Formula & System & Functional & Remark & Result \\
\hline
Pt(CH3)3Cp adsorbed on Si-terminated PtSi(011) (axes b < a < c) precovered with 5.7 I per nm² & periodic surface cell of 1.58 square nanometres & r²SCAN+rVV10//rev-vdW-DF2 & the same calculation in rev-vdW-DF2 missed its lab check on clean surfaces & formation energy (against Pt(CH3)3Cp(g)) -0.51 eV \\
interstitial hydrogen in amorphous aluminum tin zinc oxide (Al:Sn:Zn = 1:2:4) & mean over 3 sites with 1 Sn in the first shell, E$_F$ at the CBM, with respect to ½H$_2$ & HSE06 & a learned potential made the glass; not checked against measurements & formation energy in charge state -1 (hydride configurations only for charge -1) 0.47 eV \\
AlH(CH$_3$)$_2$Cl adsorbed on η2-CuAl(001) terminated by Al and Cu (axes b < c < a) & - & rev-vdW-DF2 & this method missed its lab check & energy of formation from Al(s), CH$_4$(g), HCl(g) and H$_2$(g) -1.71 eV \\
atomic H adsorbed on Si-terminated CoSi2(111) precovered with 1.3 iPr-amd per nm² & 1.49 nm² cell, iPr-amd: N,N'-diisopropylacetamidinate & optB88-vdW//rev-vdW-DF2 & the same calculation in rev-vdW-DF2 missed its lab check on clean surfaces & ΔE$_f$ (vs. H$_2$(g)) -0.31 eV \\
an O vacancy near the interface of SiO2 on the polar faces of Al0.25Ga0.75N & 4.7 Å into the amorphous SiO2 from interface 2, the N face, (000-1), of Al0.25Ga0.75N against SiO2, at a site bonded to 2 Si, Fermi level at the VBM of Al0.25Ga0.75N, against O2 molecules & HISS & one site in one model; not checked against measurements & defect formation energy in charge state 0 5.62 eV \\
N on O's site near the interface of SiO2 on the polar faces of 4H-SiC & 0.9 Å into the amorphous SiO2 from interface 1, the Si face, (0001), of 4H-SiC against SiO2, at a site bonded to 2 Si, Fermi level at the VBM of 4H-SiC, against N2 molecules and O2 molecules & r2SCAN & one site in one model; its rebonding leaves an atom further out short of a bond; not checked against measurements & defect formation energy in charge state +1 5.80 eV \\
CHC adsorbed on Ir(111) precovered with 5.8 N per nm² & 1.03 nm² cell & r²SCAN+rVV10//rev-vdW-DF2 & the same calculation in rev-vdW-DF2 missed its lab check on clean surfaces; the layer rearranges into a higher form than its reference, and a lower one may exist & energy of formation from CH$_4$(g) and H$_2$(g) 3.71 eV; adsorption energy difference from the bare surface (positive if weaker) 1.10 eV \\
H_i near the interfaces of the ZrO$_2$/SiO$_2$/Si(001) stack & 1.3 Å into the amorphous SiO2 from interface 1, the upper (001) face of Si against SiO2, bonded to 1 O at charge +1, bonded to 1 Si at charge -1, Fermi level at the VBM of Si, against H2 molecules & r2SCAN & one site in one model; its rebonding leaves an atom further out short of a bond; not checked against measurements & defect formation energy in charge state 0 1.05 eV \\
cyclo[CH2CHCHCHCHCH] adsorbed on Al/Ru-terminated RuAl(110) & - & RPBE//rev-vdW-DF2 & the same calculation in rev-vdW-DF2 missed its lab check & energy of formation from CH$_4$(g) and H$_2$(g) 6.73 eV \\
interstitial O near the Al$_2$O$_3$/GaN(0001) interface & 0.1 Å into the amorphous Al2O3 from interface 2, the N face, (000-1), of GaN against Al2O3, bonded to 3 Al at charge 0, bonded to 3 Al at charge -2, Fermi level at the VBM of GaN, against O2 molecules & HSE06 & one site in one model; includes a wider rearrangement of the stack; the defect moves or rebonds away from this site; not converged with the cell's size; its depth differs with its charge; not checked against measurements & defect formation energy in charge state -1 2.56 eV; defect formation energy in charge state -2 3.66 eV \\
interstitial F in amorphous In-Ga-Zn oxide (In:Ga:Zn = 3:2:1) & at a site where it rests at charge -1 as a fluoride ion, with F bonded to Zn at 2.06 Å, Zn at 2.16 Å, In at 2.58 Å, Fermi level at the conduction band minimum, against ½F2 & HISS & a learned potential made the glass; not checked against measurements; one site in one model; includes a lasting rearrangement of the glass & formation energy in charge state -1 -4.06 eV \\
Si on Hf's site near the interface of monoclinic HfO2(001) on amorphous SiO2 & 1.3 Å into the monoclinic HfO2 from interface 1, at a site bonded to 7 O, Fermi level at the VBM of monoclinic HfO2, against Si and hcp Hf & HSE06 & one site in one model; a hybrid's energy for a metal is a doubtful reference; not checked against measurements & defect formation energy in charge state +2 0.61 eV; defect formation energy in charge state +1 2.06 eV; defect formation energy in charge state 0 3.04 eV; defect formation energy in charge state -1 8.50 eV; defect formation energy in charge state -2 13.25 eV \\